Within PBEsol on HSE06 geometries, P on Si's site next to a vacancy of Si in 4H-SiC [P63mc] (4H polytype, charge -1, spin 1, on the hexagonal site of Si and the quasi-cubic site of Si, about Cs symmetry, nucleus: C with 4 Si at 1.88 to 1.91 Å, 2.95 Å from the atom with the most spin, mean of 2 alike) is found to have a ¹³C isotropic hyperfine parameter a_iso of 5.73 MHz, a ¹³C anisotropic hyperfine parameter b (A∥ = a + 2b) of 2.92 MHz and a local spin population from Voronoi analysis of 0.051 electrons.